crystal & symmetry & case & functional & remark & ¹³C isotropic hyperfine parameter a_iso [MHz] & dipolar ¹³C hyperfine coupling constant T (A∥ = a_iso + 2T) [MHz] \\
\hline
3C-SiC & F-43m & N on C's site next to a vacancy of Si, 3C polytype, charge 0, spin 3/2, about C3v symmetry, nucleus: C with 3 Si at 1.84 Å, with the most spin, mean of 3 alike & r²SCAN on HSE06 geometries & a state with opposed spins is lower; not HSE06's ground state; in a test radical the isotropic part was over 25% off the all-electron value & 53.1 & 21.7 \\